Calculated properties

Formula, Symmetry, System, Method, Result
GeSi2N4, Pm, +0.5% uniaxial strain along [100], PBE, average volume per atom 11 Å^3/atom
Ca6SnSiN2, Fm-3m, -, r²SCAN, bulk modulus K 60 GPa